DFT results

amorphous ternary oxide containing gallium and zinc in a mole ratio of 1 to 2, Zn atom (bonded to 4 O; 2.44 Å from the defect) at interstitial H (charge -1; as a hydroxyl; nearest metals Zn at 2.4 Å, Ga at 2.6 Å, Zn at 2.6 Å, Ga at 2.6 Å and Zn at 3.0 Å) by HSE06 on r2SCAN geometries (remark: such values missed their lab check; a learned potential made the glass; metals trap two of the electrons, and in HSE06 such forms are almost never as stable as charge +1) => electric quadrupole interaction constant C_Q(⁶⁷Zn) 24.1 MHz